First-principles data

At the r2SCAN level, CrB-type niobium monoboride (Cmcm, #63) (+1.5% biaxial strain in the (010) plane) (remark: without LO-TO splitting) shows a highest Γ-point phonon frequency of 553 cm⁻¹.
At the GFN1-xTB (tight binding) level, zirconium triselenide (ZrSe3) (P21/m, #11) (+3% biaxial strain in the (001) plane, other dimensions held) (remark: without LO-TO splitting) shows a highest Γ-point phonon frequency of 259 cm⁻¹. Experiment gives unstrained ZrSe3 (P21/m) a highest zone-centre phonon of 302 cm⁻¹ (298 K, Ag mode, Raman).
According to HSE06, Sc2RuNi (P4/mmm, #123) (at 5 GPa) (remark: without LO-TO splitting) has a highest Γ-point phonon frequency of 339 cm⁻¹.
At the PBEsol level, CoAu2CuSn2 (Immm, #71) (-0.75% uniaxial strain along [100]) (remark: not the ground state; without LO-TO splitting) shows a highest Γ-point phonon frequency of 201 cm⁻¹.